Computed values

At the r2SCAN ΔSCF level, a Cl–Ca defect pair (Cl<sub>O</sub>–Ca<sub>Zr</sub>) in monoclinic zirconia (charge -1, on the O site with 3 Zr at 2.05 to 2.16 Å, atom: Cl with 4 Zr at 2.43 to 3.25 Å, 9 O at 2.62 to 3.03 Å and 1 Ca at 2.66 Å, part of the defect) (remark: such values missed their lab check, which had only other elements) shows a Cl 2p core-level shift with respect to Cl_O in the +1 charge state of -0.59 eV, an initial-state Cl 2p binding-energy shift with respect to the Cl_O defect with charge +1 of -0.65 eV and a core-hole screening contribution to the Cl 2p binding-energy shift with respect to substitutional Cl_O with charge +1 of 0.06 eV.